Within B3LYP-D4/C-PCM with no outer waters, aqueous [NbO(C2HO4)(C2O4)(H2O)2] (distorted pentagonal bipyramidal, singlet, ligand bound by 4 carboxyl O, protonated at carboxyl O; ligand, in any protonation state: oxalate) is found to have a largest harmonic vibrational wave number ν̃ of 3788 1/cm.
Si diffusion along the (10-13)[1-210] symmetric tilt grain boundary in hcp Ru was studied in DFT-PBEsol (remark: the same calculation in r2SCAN missed its lab check), where its segregation energy, E_seg, with respect to the most stable bulk site in Ru (negative for attraction) equals -0.72 eV.
Within r²SCAN+rVV10, HNMe2 adsorbed on AlN(10-10), with one NH2 on each top Al and one H on each top N (coverage 1.08 per nm², intact) is found to have a H-bond distance (shortest), adsorbate N-H donor, H···N acceptor of 2.15 Å.
A Sc substitutional on Zr adjacent to a Ta substitutional on Zr in m-ZrO2 (charge +1, spin 1/2, about C1 symmetry, nucleus: Zr with 7 O at 2.06 to 2.23 Å, 2.2 Å from the atom with the most spin) was studied in PBEsol on HSE06 geometries (remark: the isotropic part is numerically unsure by about 3 MHz; the isotropic part lacks core polarization), where its isotropic ⁹¹Zr HFCC equals 6.85 MHz.
Within harmonic transition-state theory on rev-vdW-DF2, the reaction SiHCl3* → SiCl3* + H* on Si-terminated NiSi2(111) precovered with 5.2 CH2CHCH2 per nm² (surface cell area 1.15 nm²) (remark: this method missed its lab check on clean surfaces' barriers; the layer has a lower arrangement that the search missed; the surface itself rearranges; the search may have missed a lower arrangement of the layer; no saddle was found on the path; may be too fast, as any rise to the separated fragments isn't counted) is found to have a log10 of the reactive sticking probability at 300 °C, assuming no blocking by the layer of -7.0.
α-Al2O3(1-102) (initially bare) after replacement of 6.6 O/nm² with 2 Br per O (1.22 nm² surface cell) was studied in RPBE//r²SCAN+rVV10 (remark: a rebuilt layer, which a real surface needn't reach), where its vacuum level offset between the modified and unmodified surfaces (modified minus unmodified), referenced to the bulk-like region of the slab equals 1.75 eV.
The band of the antisymmetric Hf-O stretch of O bonded to three Hf (mixed with the bend of OH bonded to three Hf; antisymmetric Hf-O stretch of OH bonded to two Hf; the 2nd highest in wavenumber of 3 such; one mode per cell) at the reacting site after the step O-H* + HfCl4 → O-HfCl3* + HCl on (001) facet of monoclinic HfO2 hydroxylated to 7.6 bridging OH sites per nm² (cell area 1.1 nm²) was studied in r²SCAN+rVV10 (remark: the product may have lower forms; less sure, as it couples to atoms that were held), where its portion of the band attributable to the stated motion equals 29 %.
loss of one H atom from adsorbed C2H5 to the surface, forming C2H4* and H*, on Al-terminated Ni2Al3(10-11) was studied in RPBE//rev-vdW-DF2 (remark: not checked against measurements), where its reaction energy with each species adsorbed separately equals -0.14 eV.